First-principles data

| crystal | case | method | remark | result |
|---|---|---|---|---|
| ZB ZnS(110) at a coverage of 1 H2S per top-layer Zn (2/3 as H2S*, 1/3 as SH* + H*) | band of the rock of SH2 bonded to Zn (mixed with the wag of SH2 bonded to Zn; the higher in wavenumber of 2 such; one mode per cell) at the reacting site before the step S-H* + HfCl4 → S-HfCl3* + HCl, 1.2 nm² cell | PBEsol | - | band position (harmonic approximation) 698 cm-1 |
| a-InGaZnO (In:Ga:Zn = 4:1:1) with one O atom replaced by N | Fermi level at the conduction band minimum, against ½N2 and ½O2 | DD-PBE0 | a learned potential made the glass; not checked against measurements, and a related check on crystals missed | SD of E_form over sites (charge state +1) 0.40 eV |